Simulation summary

| crystal | case | functional | remark | adsorption energy (negative if bound) [eV] |
|---|---|---|---|---|
| SiH(CH3)3 adsorbed on Ru(0001) precovered with 5.9 Cl per nm² | 1.02 nm² cell | RPBE//rev-vdW-DF2 | the same calculation in rev-vdW-DF2 missed its lab check on clean surfaces | 0.40 |